1. V2Ru4GaSi [No. 131]: PBEsol net moment 0.02 μB/atom